First-principles data

gas-phase reaction Zr(OMe)3(OiPr) → Zr(OMe)3 + OiPr
functional: PBE0-D3(BJ)
reactant Zr-O distance to the leaving group: 1.925 angstrom
total WMBO to the leaving ligand: 0.96
relaxed force constant of the bond that breaks: 367 N/m
q_Bader(LG), reactant (LG = leaving group): -0.66 e
electronic dissociation energy to unrelaxed fragments: 502 kJ mol⁻¹

gas-phase reaction Zr(MeCp)(OH)3 → Zr(MeCp)(OH)2 + OH
functional: PBE0-D3(BJ)
reactant Zr-O distance to the leaving group: 1.948 angstrom
total WMBO to the leaving ligand: 0.96
relaxed force constant of the bond that breaks: 293 N/m
q_Bader(LG), reactant (LG = leaving group): -0.67 e
electronic dissociation energy to unrelaxed fragments: 526 kJ mol⁻¹

gas-phase reaction Zr(NMe2)3(OEt) → Zr(NMe2)3 + OEt
functional: PBE0-D3(BJ)
reactant Zr-O distance to the leaving group: 1.946 angstrom
total WMBO to the leaving ligand: 0.92
relaxed force constant of the bond that breaks: 326 N/m
q_Bader(LG), reactant (LG = leaving group): -0.68 e
electronic dissociation energy to unrelaxed fragments: 501 kJ mol⁻¹

gas-phase reaction ZrCl3(OSiH3) → ZrCl3 + OSiH3
functional: PBE0-D3(BJ)
reactant Zr-O distance to the leaving group: 1.890 angstrom
total WMBO to the leaving ligand: 1.08
relaxed force constant of the bond that breaks: 419 N/m
q_Bader(LG), reactant (LG = leaving group): -0.59 e
electronic dissociation energy to unrelaxed fragments: 570 kJ mol⁻¹

gas-phase reaction Zr(MeCp)(OtBu)3 → Zr(MeCp)(OtBu)2 + OtBu
functional: PBE0-D3(BJ)
reactant Zr-O distance to the leaving group: 1.937 angstrom
total WMBO to the leaving ligand: 0.95
relaxed force constant of the bond that breaks: 302 N/m
q_Bader(LG), reactant (LG = leaving group): -0.66 e
electronic dissociation energy to unrelaxed fragments: 492 kJ mol⁻¹

gas-phase reaction Zr(OMe)3(OEt) → Zr(OMe)3 + OEt
functional: PBE0-D3(BJ)
reactant Zr-O distance to the leaving group: 1.925 angstrom
total WMBO to the leaving ligand: 0.95
relaxed force constant of the bond that breaks: 373 N/m
q_Bader(LG), reactant (LG = leaving group): -0.66 e
electronic dissociation energy to unrelaxed fragments: 496 kJ mol⁻¹

gas-phase reaction Zr(CF3)(OMe)3 → Zr(CF3)(OMe)2 + OMe
functional: PBE0-D3(BJ)
reactant Zr-O distance to the leaving group: 1.906 angstrom
total WMBO to the leaving ligand: 1.03
relaxed force constant of the bond that breaks: 402 N/m
q_Bader(LG), reactant (LG = leaving group): -0.62 e
electronic dissociation energy to unrelaxed fragments: 514 kJ mol⁻¹